At the r2SCAN with spin–orbit coupling level, electrons in AlSiS (R-3m) (remark: The undoped crystal's own electrons and holes change the coefficient by 10 μV/K or more up to 10¹⁸ per cm³ at 900 K, and the second set's often at heavier doping and lower temperature too. Those values hang on the gap, and on giving electrons and holes the same relaxation time. r2SCAN usually makes a gap too narrow. HSE06 gives these bands a gap of 1.47 eV) shows a Seebeck coefficient at 900 K (doping 1e+18 per cm³) of -636 μV/K, a Seebeck coefficient at 900 K (doping 1e+19 per cm³) of -485 μV/K, a Seebeck coefficient at 900 K (doping 1e+20 per cm³) of -290 μV/K and a Seebeck coefficient at 900 K (doping 1e+21 per cm³) of -117 μV/K.
At the HSE06 with spin–orbit coupling level, electrons as charge carriers in orthorhombic Ca4N2S (#63) shows a Seebeck coefficient at 900 K (doping 1e+18 per cm³) of -538 μV/K, a Seebeck coefficient at 900 K (doping 1e+19 per cm³) of -342 μV/K, a Seebeck coefficient at 900 K (doping 1e+20 per cm³) of -168 μV/K and a Seebeck coefficient at 900 K (doping 1e+21 per cm³) of -77 μV/K.
At the HSE06 with spin–orbit coupling level, p-type transport in orthorhombic magnesium zinc sulfide MgZn2S3 (#44) shows a Seebeck coefficient at 900 K (doping 1e+18 per cm³) of 765 μV/K, a Seebeck coefficient at 900 K (doping 1e+19 per cm³) of 567 μV/K, a Seebeck coefficient at 900 K (doping 1e+20 per cm³) of 370 μV/K and a Seebeck coefficient at 900 K (doping 1e+21 per cm³) of 183 μV/K.
According to r2SCAN with spin–orbit coupling, p-type transport in half-Heusler YAuPb (remark: The undoped crystal's own electrons and holes change the coefficient by 10 μV/K or more up to 10²⁰ per cm³ at 300 K, up to 10²⁰ at 600 K and up to 10²⁰ at 900 K, and the second set's often at heavier doping and lower temperature too. Those values, of which some even have their sign reversed, hang on the overlap, and on giving electrons and holes the same relaxation time. r2SCAN can close a real gap. HSE06 gives these bands no gap) has a Seebeck coefficient at 900 K (doping 1e+18 per cm³) of -49 μV/K, a Seebeck coefficient at 900 K (doping 1e+19 per cm³) of -45 μV/K, a Seebeck coefficient at 900 K (doping 1e+20 per cm³) of -8 μV/K and a Seebeck coefficient at 900 K (doping 1e+21 per cm³) of 61 μV/K.
According to HSE06 with spin–orbit coupling, p-type transport in orthorhombic calcium germanide Ca2Ge (#62) has a Seebeck coefficient at 900 K (doping 1e+18 per cm³) of 226 μV/K, a Seebeck coefficient at 900 K (doping 1e+19 per cm³) of 383 μV/K, a Seebeck coefficient at 900 K (doping 1e+20 per cm³) of 204 μV/K and a Seebeck coefficient at 900 K (doping 1e+21 per cm³) of 72 μV/K.
At the r2SCAN with spin–orbit coupling level, electrons in BaSrTe4 (P4/nbm) (remark: The undoped crystal's own electrons and holes change the coefficient by 10 μV/K or more up to 10¹⁸ per cm³ at 600 K and up to 10¹⁹ at 900 K, and the second set's often at heavier doping and lower temperature too. Those values hang on the gap, and on giving electrons and holes the same relaxation time. r2SCAN usually makes a gap too narrow. HSE06 gives these bands a gap of 0.94 eV) shows a Seebeck coefficient at 900 K (doping 1e+18 per cm³) of -85 μV/K, a Seebeck coefficient at 900 K (doping 1e+19 per cm³) of -406 μV/K, a Seebeck coefficient at 900 K (doping 1e+20 per cm³) of -366 μV/K and a Seebeck coefficient at 900 K (doping 1e+21 per cm³) of -182 μV/K.
According to r2SCAN with spin–orbit coupling, electrons as charge carriers in monoclinic ordered CdSnAs1.5P0.5 (#5) (remark: The undoped crystal's own electrons and holes change the coefficient by 10 μV/K or more up to 10¹⁸ per cm³ at 600 K and up to 10¹⁸ at 900 K, and the second set's often at heavier doping and lower temperature too. Those values hang on the gap, and on giving electrons and holes the same relaxation time. r2SCAN usually makes a gap too narrow. HSE06 gives these bands a gap of 0.50 eV) has a Seebeck coefficient at 900 K (doping 1e+18 per cm³) of -104 μV/K and a Seebeck coefficient at 900 K (doping 1e+19 per cm³) of -102 μV/K.
At the HSE06 with spin–orbit coupling level, p-type transport in hexagonal Y-Au-Sn compound YAuSn (#186) shows a Seebeck coefficient at 900 K (doping 1e+18 per cm³) of -19 μV/K, a Seebeck coefficient at 900 K (doping 1e+19 per cm³) of -19 μV/K, a Seebeck coefficient at 900 K (doping 1e+20 per cm³) of -11 μV/K and a Seebeck coefficient at 900 K (doping 1e+21 per cm³) of 22 μV/K.
According to r2SCAN with spin–orbit coupling, electrons in ZrNI (R-3m) (remark: The undoped crystal's own electrons and holes change the coefficient by 10 μV/K or more up to 10¹⁸ per cm³ at 600 K and up to 10¹⁹ at 900 K, and the second set's often at heavier doping and lower temperature too. Those values hang on the gap, and on giving electrons and holes the same relaxation time. r2SCAN usually makes a gap too narrow. HSE06 gives these bands a gap of 1.07 eV) has a Seebeck coefficient at 900 K (doping 1e+18 per cm³) of -53 μV/K, a Seebeck coefficient at 900 K (doping 1e+19 per cm³) of -367 μV/K, a Seebeck coefficient at 900 K (doping 1e+20 per cm³) of -278 μV/K and a Seebeck coefficient at 900 K (doping 1e+21 per cm³) of -88 μV/K.
According to r2SCAN with spin–orbit coupling, holes in Ag2MgGeS4 (I-4) has a Seebeck coefficient at 900 K (doping 1e+18 per cm³) of 820 μV/K, a Seebeck coefficient at 900 K (doping 1e+19 per cm³) of 621 μV/K, a Seebeck coefficient at 900 K (doping 1e+20 per cm³) of 423 μV/K and a Seebeck coefficient at 900 K (doping 1e+21 per cm³) of 224 μV/K.
According to r2SCAN with spin–orbit coupling, holes in HgCdTeS (R3m) (remark: The undoped crystal's own electrons and holes change the coefficient by 10 μV/K or more up to 10¹⁹ per cm³ at 300 K, up to 10¹⁹ at 600 K and up to 10²⁰ at 900 K, and the second set's often at heavier doping and lower temperature too. Those values, of which some even have their sign reversed, hang on the gap, and on giving electrons and holes the same relaxation time. r2SCAN can close a real gap. HSE06 gives these bands a gap of 0.04 eV) has a Seebeck coefficient at 900 K (doping 1e+18 per cm³) of -17 μV/K, a Seebeck coefficient at 900 K (doping 1e+19 per cm³) of 13 μV/K, a Seebeck coefficient at 900 K (doping 1e+20 per cm³) of 127 μV/K and a Seebeck coefficient at 900 K (doping 1e+21 per cm³) of 70 μV/K.
According to r2SCAN with spin–orbit coupling, electrons as charge carriers in cubic Na-Hg-Pb compound Na2HgPb (#216) (remark: The undoped crystal's own electrons and holes change the coefficient by 10 μV/K or more up to 10²⁰ per cm³ at 300 K, up to 10²¹ at 600 K and up to 10²¹ at 900 K, and the second set's often at heavier doping and lower temperature too. Those values hang on the overlap, and on giving electrons and holes the same relaxation time. r2SCAN can close a real gap. HSE06 gives these bands no gap) has a Seebeck coefficient at 900 K (doping 1e+18 per cm³) of -47 μV/K, a Seebeck coefficient at 900 K (doping 1e+19 per cm³) of -48 μV/K, a Seebeck coefficient at 900 K (doping 1e+20 per cm³) of -51 μV/K and a Seebeck coefficient at 900 K (doping 1e+21 per cm³) of -67 μV/K.
According to HSE06 with spin–orbit coupling, p-type transport in monoclinic Y2Te4O11 (#15) has a Seebeck coefficient at 900 K (doping 1e+18 per cm³) of 776 μV/K, a Seebeck coefficient at 900 K (doping 1e+19 per cm³) of 578 μV/K, a Seebeck coefficient at 900 K (doping 1e+20 per cm³) of 380 μV/K and a Seebeck coefficient at 900 K (doping 1e+21 per cm³) of 186 μV/K.
According to r2SCAN with spin–orbit coupling, p-type transport in orthorhombic bismuth copper oxide BiCuO3 (#62) (remark: The undoped crystal's own electrons and holes change the coefficient by 10 μV/K or more up to 10¹⁸ per cm³ at 600 K and up to 10²⁰ at 900 K, and the second set's often at heavier doping and lower temperature too. Those values, of which some even have their sign reversed, hang on the gap, and on giving electrons and holes the same relaxation time. r2SCAN usually makes a gap too narrow. HSE06 gives these bands a gap of 1.58 eV) has a Seebeck coefficient at 900 K (doping 1e+18 per cm³) of -41 μV/K, a Seebeck coefficient at 900 K (doping 1e+19 per cm³) of 192 μV/K, a Seebeck coefficient at 900 K (doping 1e+20 per cm³) of 406 μV/K and a Seebeck coefficient at 900 K (doping 1e+21 per cm³) of 224 μV/K.
At the r2SCAN with spin–orbit coupling level, electrons as charge carriers in monoclinic strontium silver scandium selenide SrAgScSe3 (#11) (remark: The undoped crystal's own electrons and holes change the coefficient by 10 μV/K or more up to 10¹⁸ per cm³ at 900 K, and the second set's often at heavier doping and lower temperature too. Those values hang on the gap, and on giving electrons and holes the same relaxation time. r2SCAN usually makes a gap too narrow. HSE06 gives these bands a gap of 1.40 eV) shows a Seebeck coefficient at 900 K (doping 1e+18 per cm³) of -471 μV/K, a Seebeck coefficient at 900 K (doping 1e+19 per cm³) of -394 μV/K, a Seebeck coefficient at 900 K (doping 1e+20 per cm³) of -205 μV/K and a Seebeck coefficient at 900 K (doping 1e+21 per cm³) of -59 μV/K.
According to HSE06 with spin–orbit coupling, electrons as charge carriers in monoclinic PON (#9) has a Seebeck coefficient at 900 K (doping 1e+18 per cm³) of -656 μV/K, a Seebeck coefficient at 900 K (doping 1e+19 per cm³) of -458 μV/K, a Seebeck coefficient at 900 K (doping 1e+20 per cm³) of -266 μV/K and a Seebeck coefficient at 900 K (doping 1e+21 per cm³) of -114 μV/K.
At the r2SCAN with spin–orbit coupling level, electrons as charge carriers in rhombohedral Ag2GeTeO6 (#146) (remark: The undoped crystal's own electrons and holes change the coefficient by 10 μV/K or more up to 10¹⁸ per cm³ at 900 K, and the second set's often at heavier doping and lower temperature too. Those values hang on the gap, and on giving electrons and holes the same relaxation time. r2SCAN usually makes a gap too narrow. HSE06 gives these bands a gap of 1.97 eV) shows a Seebeck coefficient at 900 K (doping 1e+18 per cm³) of -361 μV/K, a Seebeck coefficient at 900 K (doping 1e+19 per cm³) of -277 μV/K and a Seebeck coefficient at 900 K (doping 1e+20 per cm³) of -113 μV/K.
According to r2SCAN with spin–orbit coupling, holes in Li6Nb2O7 (P-1) (remark: The undoped crystal's own electrons and holes change the coefficient by 10 μV/K or more up to 10¹⁹ per cm³ at 600 K and up to 10²⁰ at 900 K, and the second set's often at heavier doping and lower temperature too. Those values hang on the gap, and on giving electrons and holes the same relaxation time. r2SCAN usually makes a gap too narrow. HSE06 gives these bands a gap of 1.28 eV) has a Seebeck coefficient at 900 K (doping 1e+18 per cm³) of 66 μV/K, a Seebeck coefficient at 900 K (doping 1e+19 per cm³) of 122 μV/K, a Seebeck coefficient at 900 K (doping 1e+20 per cm³) of 316 μV/K and a Seebeck coefficient at 900 K (doping 1e+21 per cm³) of 174 μV/K.
At the r2SCAN with spin–orbit coupling level, electrons in Y2Cu2O2SeS (P4mm) shows a Seebeck coefficient at 900 K (doping 1e+18 per cm³) of -530 μV/K, a Seebeck coefficient at 900 K (doping 1e+19 per cm³) of -335 μV/K, a Seebeck coefficient at 900 K (doping 1e+20 per cm³) of -165 μV/K and a Seebeck coefficient at 900 K (doping 1e+21 per cm³) of -102 μV/K.
According to r2SCAN with spin–orbit coupling, electrons as charge carriers in trigonal Li2BaMg(PO4)2 (#147) has a Seebeck coefficient at 900 K (doping 1e+18 per cm³) of -661 μV/K, a Seebeck coefficient at 900 K (doping 1e+19 per cm³) of -465 μV/K, a Seebeck coefficient at 900 K (doping 1e+20 per cm³) of -286 μV/K and a Seebeck coefficient at 900 K (doping 1e+21 per cm³) of -148 μV/K.
According to r2SCAN with spin–orbit coupling, electrons as charge carriers in rhombohedral GeSbTe3 (#148) (remark: The undoped crystal's own electrons and holes change the coefficient by 10 μV/K or more up to 10¹⁸ per cm³ at 600 K and up to 10¹⁹ at 900 K, and the second set's often at heavier doping and lower temperature too. Those values hang on the gap, and on giving electrons and holes the same relaxation time. r2SCAN usually makes a gap too narrow. HSE06 gives these bands a gap of 0.34 eV) has a Seebeck coefficient at 900 K (doping 1e+18 per cm³) of -75 μV/K, a Seebeck coefficient at 900 K (doping 1e+19 per cm³) of -171 μV/K, a Seebeck coefficient at 900 K (doping 1e+20 per cm³) of -214 μV/K and a Seebeck coefficient at 900 K (doping 1e+21 per cm³) of -96 μV/K.
According to r2SCAN with spin–orbit coupling, electrons as charge carriers in orthorhombic rubidium copper vanadium sulfide RbCu2VS4 (#40) (remark: The undoped crystal's own electrons and holes change the coefficient by 10 μV/K or more up to 10¹⁹ per cm³ at 900 K, and the second set's often at heavier doping and lower temperature too. Those values hang on the gap, and on giving electrons and holes the same relaxation time. r2SCAN usually makes a gap too narrow. HSE06 gives these bands a gap of 2.13 eV; The electrons are so heavy that they may hop rather than move in bands, which the calculation assumes) has a Seebeck coefficient at 900 K (doping 1e+18 per cm³) of -217 μV/K, a Seebeck coefficient at 900 K (doping 1e+19 per cm³) of -622 μV/K, a Seebeck coefficient at 900 K (doping 1e+20 per cm³) of -437 μV/K and a Seebeck coefficient at 900 K (doping 1e+21 per cm³) of -239 μV/K.
At the HSE06 with spin–orbit coupling level, electrons as charge carriers in hexagonal yttrium rhodium tin silicide Y3Rh9Sn3Si2 (#189) shows a Seebeck coefficient at 900 K (doping 1e+18 per cm³) of -12 μV/K, a Seebeck coefficient at 900 K (doping 1e+19 per cm³) of -12 μV/K, a Seebeck coefficient at 900 K (doping 1e+20 per cm³) of -13 μV/K and a Seebeck coefficient at 900 K (doping 1e+21 per cm³) of -23 μV/K.
At the r2SCAN with spin–orbit coupling level, p-type transport in trigonal CaMg2SbAs (#156) (remark: The undoped crystal's own electrons and holes change the coefficient by 10 μV/K or more up to 10¹⁸ per cm³ at 900 K, and the second set's often at heavier doping and lower temperature too. Those values hang on the gap, and on giving electrons and holes the same relaxation time. r2SCAN usually makes a gap too narrow. HSE06 gives these bands a gap of 1.36 eV) shows a Seebeck coefficient at 900 K (doping 1e+18 per cm³) of 591 μV/K, a Seebeck coefficient at 900 K (doping 1e+19 per cm³) of 404 μV/K, a Seebeck coefficient at 900 K (doping 1e+20 per cm³) of 219 μV/K and a Seebeck coefficient at 900 K (doping 1e+21 per cm³) of 84 μV/K.
According to HSE06 with spin–orbit coupling, electrons as charge carriers in monoclinic copper titanium telluride Cu2TiTe3 (#12) has a Seebeck coefficient at 900 K (doping 1e+18 per cm³) of 38 μV/K, a Seebeck coefficient at 900 K (doping 1e+19 per cm³) of -29 μV/K, a Seebeck coefficient at 900 K (doping 1e+20 per cm³) of -224 μV/K and a Seebeck coefficient at 900 K (doping 1e+21 per cm³) of -82 μV/K.
At the HSE06 with spin–orbit coupling level, electrons as charge carriers in orthorhombic BeGeN2 (#33) shows a Seebeck coefficient at 900 K (doping 1e+18 per cm³) of -512 μV/K, a Seebeck coefficient at 900 K (doping 1e+19 per cm³) of -316 μV/K and a Seebeck coefficient at 900 K (doping 1e+20 per cm³) of -142 μV/K.
At the HSE06 with spin–orbit coupling level, electrons as charge carriers in orthorhombic ordered Mg0.25Cd0.75O (#65) shows a Seebeck coefficient at 900 K (doping 1e+18 per cm³) of -438 μV/K, a Seebeck coefficient at 900 K (doping 1e+19 per cm³) of -245 μV/K and a Seebeck coefficient at 900 K (doping 1e+20 per cm³) of -90 μV/K.
At the HSE06 with spin–orbit coupling level, electrons as charge carriers in triclinic C14H28N2O12Zn (#2) (remark: The electrons are so heavy that they may hop rather than move in bands, which the calculation assumes) shows a Seebeck coefficient at 900 K (doping 1e+18 per cm³) of -711 μV/K, a Seebeck coefficient at 900 K (doping 1e+19 per cm³) of -512 μV/K, a Seebeck coefficient at 900 K (doping 1e+20 per cm³) of -312 μV/K and a Seebeck coefficient at 900 K (doping 1e+21 per cm³) of -93 μV/K.
At the r2SCAN with spin–orbit coupling level, electrons as charge carriers in SiS2-type BeI2 shows a Seebeck coefficient at 900 K (doping 1e+18 per cm³) of -663 μV/K, a Seebeck coefficient at 900 K (doping 1e+19 per cm³) of -465 μV/K, a Seebeck coefficient at 900 K (doping 1e+20 per cm³) of -270 μV/K and a Seebeck coefficient at 900 K (doping 1e+21 per cm³) of -108 μV/K.
According to HSE06 with spin–orbit coupling, p-type transport in wurtz-stannite Ag2CdSnS4 has a Seebeck coefficient at 900 K (doping 1e+18 per cm³) of 690 μV/K, a Seebeck coefficient at 900 K (doping 1e+19 per cm³) of 492 μV/K, a Seebeck coefficient at 900 K (doping 1e+20 per cm³) of 302 μV/K and a Seebeck coefficient at 900 K (doping 1e+21 per cm³) of 151 μV/K.
According to r2SCAN with spin–orbit coupling, p-type transport in orthorhombic PbReO4Cl (#31) has a Seebeck coefficient at 900 K (doping 1e+18 per cm³) of 793 μV/K, a Seebeck coefficient at 900 K (doping 1e+19 per cm³) of 595 μV/K, a Seebeck coefficient at 900 K (doping 1e+20 per cm³) of 397 μV/K and a Seebeck coefficient at 900 K (doping 1e+21 per cm³) of 203 μV/K.
According to r2SCAN with spin–orbit coupling, p-type transport in orthorhombic ordered Hg0.5Cd0.5Se (#31) (remark: The undoped crystal's own electrons and holes change the coefficient by 10 μV/K or more up to 10¹⁸ per cm³ at 300 K, up to 10¹⁹ at 600 K and up to 10²⁰ at 900 K, and the second set's often at heavier doping and lower temperature too. Those values, of which some even have their sign reversed, hang on the gap, and on giving electrons and holes the same relaxation time. r2SCAN usually makes a gap too narrow. HSE06 gives these bands a gap of 0.56 eV) has a Seebeck coefficient at 900 K (doping 1e+18 per cm³) of -99 μV/K, a Seebeck coefficient at 900 K (doping 1e+19 per cm³) of -12 μV/K, a Seebeck coefficient at 900 K (doping 1e+20 per cm³) of 247 μV/K and a Seebeck coefficient at 900 K (doping 1e+21 per cm³) of 124 μV/K.